Calculated properties

When the Cl + Fe system (two neutral atoms in free space) (lowest state found, referenced to the free atoms) is calculated with scalar-relativistic Hartree-Fock (remark: not checked against measurements), the interaction energy (0.5 Å apart) is 867.5 eV, the interaction energy (0.6 Å apart) is 505.1 eV, the interaction energy (0.7 Å apart) is 290.5 eV, the interaction energy (0.8 Å apart) is 168.1 eV, the interaction energy (0.9 Å apart) is 103.6 eV and the interaction energy (1 Å apart) is 67.62 eV.
We ran scalar-relativistic PBE0 on the V + Nb system (two neutral atoms in free space) (lowest state found, referenced to the free atoms) (remark: not checked against measurements) and found that its interaction energy (1.2 Å apart) is 32.78 eV, its interaction energy (1.3 Å apart) is 17.53 eV, its interaction energy (1.4 Å apart) is 8.432 eV, its interaction energy (1.5 Å apart) is 3.209 eV, its interaction energy (1.6 Å apart) is 0.276 eV and its interaction energy (1.8 Å apart) is -1.568 eV.